Computed values

Experimentally, BN (zincblende, F-43m) at ambient pressure has a band gap of 6.4 eV (300 K, indirect). With r2SCAN+D3(BJ), we obtain for cubic BN (at 1.5 GPa) a calculated band gap of 5.02 eV. Calculations on hexagonal In$_2$GaAlSe$_6$ [P-6m2] with MS2 yield a calculated band gap of 0.00 eV.